When the gas-phase dissociation ZrO⁺ → Zr⁺ + O is calculated with ωB97M-V//ωB97X-D3(BJ) (remark: not checked against measurements; an atom's spin-orbit lowering may be too small), the D(0 K) is 7.48 eV.
When InAs (F-43m) (in tension along [100], other stresses relaxed) is calculated with r2SCAN, the transverse strain ε_[010] under an applied tensile strain of 15% is -4.2 %, the transverse strain ε_[010] under an applied tensile strain of 17.5% is -4.7 %, the transverse strain ε_[010] under an applied tensile strain of 20% is -5.1 %, the transverse strain ε_[010] under an applied tensile strain of 22.5% is -5.6 %, the transverse strain ε_[010] under an applied tensile strain of 25% is -6.0 % and the transverse strain ε_[010] under an applied tensile strain of 27.5% is -6.5 %.
We ran DLPNO-CCSD(T)/CBS//B3LYP-D4 plus ωB97M-V/SMD solvation with no outer waters on the ligand-exchange equilibrium [Hf(OH)4(H2O)2] + CH2O2 ⇌ [Hf(CHO2)(OH)3(H2O)2] + H2O in water (ligand, in any protonation state: formate) (remark: not checked against measurements, and ωB97M-V/SMD's mean absolute error on binding constants is 8.1 log units) and found that its log10(K_eq) at T = 25 °C is 5.8.
We ran RPBE//rev-vdW-DF2 on the reaction (Cp)* → CHCHCHCHCH* on Si-terminated PtSi(011) (axes b < a < c) (remark: not checked against measurements) and found that its Δ_rE for separately adsorbed species is 0.26 eV.
We ran r2SCAN+rVV10 on a free-standing slab model of the anatase (I41/amd) TiO2 (112) surface containing 6 cation layers (surface loading of 1 H2O for every 29 Å² of each face) (remark: not checked against measurements) and found that its effective coordination number (ECN) in cation layer 1 from the surface, top and bottom averaged is 4.7, its effective coordination number (ECN) in cation layer 2 from the surface, top and bottom averaged is 5.9 and its effective coordination number (ECN) in cation layer 3 from the surface, top and bottom averaged is 6.0.
We ran optB88-vdW//rev-vdW-DF2 on the decomposition PH2* → PH* + H* over MnP-structured RhSi (011), Si termination, axes b < a < c (remark: not checked against measurements) and found that its Δ_rE for separately adsorbed species is -0.21 eV.
When an isolated pair of neutral Sc and Y atoms (lowest electronic state found, relative to the separate atoms) is calculated with scalar-relativistic LDA (remark: not checked against measurements), the interaction energy ΔE_int at 1.2 Å is 52.72 eV, the interaction energy ΔE_int at 1.3 Å is 34.09 eV, the interaction energy ΔE_int at 1.4 Å is 21.72 eV, the interaction energy ΔE_int at 1.5 Å is 13.45 eV, the interaction energy ΔE_int at 1.6 Å is 7.878 eV and the interaction energy ΔE_int at 1.8 Å is 1.524 eV.
When toluene adsorbed on bare Cu(111) (adsorbed without dissociation, 1.14/nm²) is calculated with r2SCAN+rVV10, the net Bader charge of the adsorbate is 0.01 e and the work function shift upon adsorption is -1.07 eV.
We ran HSE06 on the H_i–Mg_Si center in quartz (silica) (P3221, #154) (charge 0, spin 1/2, about C1 symmetry, nucleus: O with 1 Si at 1.61 Å and 1 Mg at 1.89 Å, with the most spin) and found that its isotropic ¹⁷O hyperfine constant A_iso is -30.7 MHz, its uniaxial hyperfine constant b of the oxygen-17 nucleus (A∥ = a + 2b) is -76.0 MHz, its ¹⁷O NQCC is -7.68 MHz, its quadrupolar asymmetry parameter η_Q is 0.83, its Voronoi atomic spin population ρ is 0.484 electrons and its l = 0 projected spin population in the atom's PAW sphere is 0.007 electrons.
We ran HSE06 on BaSi2 (P6/mmm) (r2SCAN structure) (remark: the lattice has imaginary phonons at 295 K in one or more functionals) and found that its ρ₀λ product along a (constant mean free path approximation) is 9.72 ×10⁻¹⁶ Ω m², its c-axis ρ₀λ figure of merit in the constant-mean-free-path approximation is 33.6 ×10⁻¹⁶ Ω m² and its ρ_0λ from the directionally averaged conductivity in the constant-mean-free-path approximation is 12.7 ×10⁻¹⁶ Ω m².
We ran LAK ΔSCF on r2SCAN geometries on an O atom (neighbours Ga at 1.83 Å (which has 4 O), In at 2.18 Å (6 O), In at 2.21 Å (6 O); 3.71 Å from the defect) at an O vacancy holding one H (charge -1; as H on metal; the missing O was bonded to 1 In and 2 Ga; nearest metals Ga at 1.5 Å, Zn at 1.6 Å, Zn at 2.3 Å, Ga at 2.5 Å and Ga at 3.0 Å) in amorphous InGaZnO4 (remark: not checked against measurements; a learned potential made the glass; metals trap two of the electrons, and in HSE06 such forms are almost never as stable as charge +1; without the cell's charged background, about 0.2 eV higher per unit of positive charge) and found that its O 1s chemical shift in binding energy, referenced to the average of all O sites in the defect-free film is -0.08 eV.
We ran scalar-relativistic r2SCAN on a free pair of neutral cadmium and indium atoms (best candidate found for the electronic ground state) and found that its gap from the lowest to the next electron configuration found with the atoms 2.6 Å apart is 0.66 eV and its gap from the lowest to the next electron configuration found with the atoms 2.8 Å apart is 0.45 eV.
We ran ωB97M-V/SMD//B3LYP-D4 on the aqueous cleavage of the Hf-O bond of Hf(OH)3-OZr(OH)3 (a cluster model of doped or mixed HfO2) by HF with H3O⁺ (with 3 extra explicit solvent waters and 1 molar etchant (already assembled), an alternative to the lowest-lying pathway found, new ligand first attaches to the metal center) (remark: this method missed its lab check; the metal has fewer neighbors than in many solids, so may react far more easily than its film; the metal may hold too few waters; ωB97M-V's barriers on metals are below measured ones; forms with a further bridge, which can be much lower, were left out) and found that its Δ‡G at 25 °C (greatest increase from the reactants or any preceding local minimum) is 82.2 kJ mol⁻¹.
When the etch step HF(g) → F (on 1 Hf) + H (on 1 O) (HF splitting its H-F bond, starting over Hf and O) on amorphous HfO2 with 6.7 F per nm² (1.19 nm² cell) is calculated with RPBE//r2SCAN+rVV10 (remark: not checked against measurements; one patch of a glass that a learned potential made; the surface is metastable, as it has a lower form), the adsorption energy of the reactant in the initial state, negative when bound is 0.01 eV, the reaction energy from the separated reactants to the product is -0.65 eV and the energy of reaction ΔE_r for the same dissociation to the most energetically favorable product found (referenced to separated reactants, bonding not necessarily as written) is -0.58 eV.
When single Ti atom on suspended graphene with a hexavacancy (one C6 ring missing) whose 6 rim atoms are each saturated with one H (where the adatom comes to rest) is calculated with r2SCAN+rVV10, the q_Bader(Ti) is 1.04 e, the local magnetic moment on the Ti atom from Hirshfeld partitioning is 2.00 Bohr magnetons, the net spin moment is 2 Bohr magnetons and the shortest Ti–C distance d_min is 2.24 angstrom.
We ran HSE06-D3(BJ)//r2SCAN+rVV10 on the reaction O-AlMe(OiPr)* + H2O → O-Al(OH)(OiPr)* + CH4 (co-reactant's ligand exchange; following O-H* + AlMe2(OiPr) → O-AlMe(OiPr)* + CH4; the grafted Al is bonded to one O and one OH of the surface) on hydroxyl-terminated α-Al2O3(0001), 15.3 bridging OH per nm² (1.37 nm² slab cell) (remark: r2SCAN+rVV10 missed its lab check on barriers) and found that its activation energy from the adsorbed state is 0.82 eV, its TS energy vs. separated reactants is 0.05 eV and its reverse barrier height with respect to the products in their adsorbed state is 1.75 eV.
We ran RPBE//rev-vdW-DF2 on the reaction TiCpCl3* + Al(CH3)2* → TiCpCl2* + Al(CH3)2Cl* on Al-terminated Al3Ti(110) (remark: this method puts whole depositions too far uphill; an adsorbate has partly split) and found that its Δ_rE for separately adsorbed species is -0.28 eV.
We ran PBEsol on pseudomorphic Ni on Pd(110) (remark: the same calculation in r2SCAN+rVV10 missed its lab check on wetting) and found that its layer 1 addition energy per atom, relative to the equilibrium bulk metal (negative: wets) is 0.23 eV, its incremental formation energy per atom of layer 2 vs. unstrained bulk metal is 0.56 eV, its change in surface free energy from the first ML at 0 K, with the metal chemical potential set to the bulk metal is 0.35 J m⁻², its adsorption energy per atom of the first monolayer, free-atom reference (positive = exothermic) is 5.23 eV and its subsurface burial energy of the first monolayer, per atom (negative if burial is favored) is 0.03 eV.
When BCl2(a) → BCl(a) + Cl(a) on the Ni(111) facet is calculated with r2SCAN+rVV10//rev-vdW-DF2 (remark: the same calculation in rev-vdW-DF2 missed its lab check), the E_a from the adsorbed reactant is 0.15 eV.
We ran r2SCAN on vacancy-compensated P42/nmc ZrO2 with 6.25 cation% Y and 1.56% of the O sites empty (dopants filling adjacent cation layers in sequence, layer normal along c of the polar phase) (fully relaxed Zr30Y2O63 supercell) (remark: the same calculation in r2SCAN+rVV10 missed its lab check) and found that its direction-averaged clamped-strain static permittivity is 46.5, its smallest eigenvalue of the static ε_r tensor at zero strain change is 20.4, its middle eigenvalue of the static dielectric tensor at fixed strain is 57.9 and its highest principal static relative permittivity at constant strain is 61.2.
When a hydroxyl's O at interstitial H (charge -1; with two electrons trapped on metals) in amorphous In-Zn oxide (In:Zn = 5:1) is calculated with LAK ΔSCF on r2SCAN geometries (remark: a learned potential made the glass; without the cell's charged background, about 0.2 eV higher per unit of positive charge; most sites may ionize in a larger cell; most sites include a lasting rearrangement of the glass; most sites are probably less stable than at charge +1), the average O 1s binding energy shift of 8 sites with respect to the O average in the defect-free film is 1.26 eV, the O 1s chemical shift with respect to the average O 1s binding energy in the defect-free film, lowest of 8 sites is 0.54 eV and the highest of 8 site-resolved oxygen 1s binding-energy shifts, with the oxygen mean in the defect-free film taken as zero is 1.65 eV.
When the gas-phase dissociative ionization e⁻ + MoCl2(OMe) → MoCl(OMe)⁺ + Cl + 2 e⁻ is calculated with r2SCAN-D4//ωB97X-D3(BJ) (remark: not checked against measurements), the thermochemical onset at 0 K is 11.60 eV.
We ran HSE06 on the V_Si–P_Si center in zinc blende GeSi (an ordered alloy, charge 0, spin 1/2, about C1 symmetry, nucleus: P with 4 Ge at 2.38 to 2.44 Å, part of the defect, 4.58 Å from the atom with the most spin) (remark: the ground state is unsure; the isotropic part lacks core polarization) and found that its weakest principal phosphorus-31 hyperfine coupling is 3.35 MHz, its ³¹P principal hyperfine coupling constant (intermediate in magnitude) is 4.83 MHz and its ³¹P principal hyperfine coupling constant (largest in magnitude) is 6.73 MHz.
When self-trapped holes (peroxide, charge state +2) in amorphous In-Zn-O (In:Zn = 1:5) (on atoms within a few Å of an O site at the top of the valence band, originally bonded to Zn at 1.90 Å, Zn at 1.98 Å, Zn at 1.98 Å, Zn at 2.18 Å, Zn at 2.29 Å, Fermi level at the conduction band minimum, against the perfect film) is calculated with DD-PBE0 (remark: a learned potential made the glass; not checked against measurements, and a related check on crystals missed; one site in one model), the energy of formation for charge state +2 is 3.35 eV.
When wurtzite AlN with Mg on 12.5% of the cation sites and Ti on 12.5% of the cation sites (stress-free, one quasi-random Al36Mg6Ti6N48 cell) is calculated with r2SCAN+rVV10 (remark: this method missed its lab check), the ε_∞ perpendicular to c is 4.76 and the optical dielectric constant along the c-axis is 5.11.
When the O_i–H_i center in diamond cubic silicon (Fd-3m, #227) (charge +1, Cs symmetry, local vibrational mode: the 2nd highest of 4, shared by the defect's O and H) is calculated with RPBE at r2SCAN's lattice, the vibrational wavenumber in the harmonic approximation using a cell with 64 sites and a single k point is 1115 1/cm.
When an O vacancy with two H inside, in amorphous GaZnO (cation ratio Ga:Zn = 2:1) (avg. of 3 sites, NN = 2 Ga + 1 Zn, ε_F at CBM, vs. 1/2 O2 and 1/2 H2) is calculated with HSE06 (remark: a learned potential made the glass; not checked against measurements), the energy of formation for charge state 0 is 4.09 eV.
We ran binary-encounter-Bethe (BEB) theory on Hartree-Fock orbitals with an ωB97M-V threshold on gaseous Cu(dmap) (name: (1-dimethylamino-2-propoxo)copper) (remark: not checked against measurements; its ionization threshold is unsure; Hartree-Fock's electronic state may differ from DFT's) and found that its electron-impact total ionization cross section (TICS) at 50 eV is 16.8 Å², its electron-impact total ionization cross section (TICS) at 70 eV is 18.7 Å², its electron-impact total ionization cross section (TICS) at 100 eV is 19.1 Å², its electron-impact total ionization cross section (TICS) at 200 eV is 16.5 Å², its electron-impact total ionization cross section (TICS) at 500 eV is 10.5 Å² and its electron-impact total ionization cross section (TICS) at 1000 eV is 6.60 Å².
When gaseous RhCp(CO)(CNMe) (name: carbonyl(cyclopentadienyl)(methyl isocyanide)rhodium) is calculated with ωB97M-V without VV10//ωB97X-D3(BJ), the μ is 4.37 D.
When a free-standing 1H-WS2 monolayer with one top-face S monovacancy and a single Br atom on the sheet (at the penetration transition state) is calculated with r2SCAN+rVV10 (remark: bonds of the sheet break open), the height above the sheet's mid-plane is -0.83 Å, the q_Bader(Br) is -0.37 e, the magnetic moment in the PAW sphere of Br is 0.00 μB, the distance d(Br–W) from the guest Br to the sheet's closest W is 2.43 angstrom, the maximum displacement magnitude u_max among sheet atoms is 1.54 angstrom and the strain energy of the sheet is 8.39 eV.
We ran HSE06 on r2SCAN geometries on an O atom (bonded to 3 Ga; 3.95 Å from the defect) at an O vacancy (charge 0; the missing O was bonded to 2 Ga and 2 Zn; nearest metals Zn at 1.6 Å, Ga at 1.6 Å, Zn at 2.2 Å, Ga at 2.3 Å and Ga at 3.2 Å) in amorphous gallium zinc oxide with an atomic Ga:Zn ratio of 5:1 (remark: such values missed their lab check; a learned potential made the glass; the sign means little, as η is near 1) and found that its electric quadrupole coupling constant C_Q of the O-17 nucleus is 4.24 MHz.
When the F_i–V_Si center in 4H-silicon carbide (4H polytype, charge -1, spin 1, on the hexagonal site of Si, about Cs symmetry, nucleus: C with 4 Si at 1.87 to 1.90 Å, 2.89 Å from the atom with the most spin, mean of 2 alike) is calculated with r2SCAN on HSE06 geometries, the Voronoi atomic spin population ρ is 0.027 electrons.